{"formula": "initial complex formed between Ta(NH2)Br4 and NH3 in the gas phase before protolytic cleavage to Ta(NH2)2Br3 and HBr", "case": "singlet spin state", "xc": "r²SCAN-D4//ωB97X-D3(BJ)", "remark": "not checked against measurements", "enthalpy at 298 K relative to the separated reactants [kJ/mol]": -91.7}
{"formula": "reactant adduct in the vapor-phase ligand-exchange step MoH(O)2Cl + BH3 → MoH2(O)2 + BH2Cl", "case": "singlet spin state", "xc": "PW6B95-D3(BJ)//ωB97X-D3(BJ)", "remark": "not checked against measurements", "enthalpy at 298 K relative to the separated reactants [kJ/mol]": -148.2}